Computed values

1. ZrNbO4F in P2221: HSE06 calculated band gap 4.80 eV
2. F4 La4 S3 Se1 in #42: PBEsol volume 19.6 Å³/atom
3. ordered In0.25Ga0.75As in #25, +1% biaxial strain in the (010) plane, other dimensions held: r2SCAN calculated smallest direct gap 0.446 eV; vs experimental value: In0.25Ga0.75As (alloy, F-43m): band gap = 1.18 eV (film, strained on GaAs, optical measurement)
4. InAsS in P21/m, +2.4% uniaxial strain along [100], other dimensions held: LDA (remark: without LO-TO splitting) highest zone-center phonon frequency 286 cm-1